Simulation summary

With r2SCAN+rVV10, we obtain for the band of the Si-N stretch of NH2 bonded to Hf and Si (mixed with the motion of the slab's own bonds; 2 modes per cell) at the reacting site after the step N-H* + HfCl4 → N-HfCl3* + HCl on (101)-oriented alpha-cristobalite SiO$_2$ with 4.9 surface NH$_2$ sites per nm² (slab model with a cell area of 1.6 nm²) (remark: one of several forms of this termination; the product may have lower forms) an average bond length for the stretching mode of 1.740 Å, a bond-parallel Cartesian force constant k$_∥$ between the two bonded atoms of 18.2 eV/Å² and an assigned motion's contribution to the vibrational band of 66 %.

Calculations on the band of the Hf-O stretch of O bonded to Hf and Si (mixed with the motion of the slab's own bonds; one mode per cell) at the reacting site after the step O-H* + Hf(NEtMe)4 → O-Hf(NEtMe)3* + HNEtMe on Si(100)-(2×1), with one OH and one H on each dimer, and every OH on the same side of the row (1.2 nm² cell) with rev-vdW-DF2 (remark: the product may have lower forms) yield an average bond length for the stretching mode of 1.970 Å.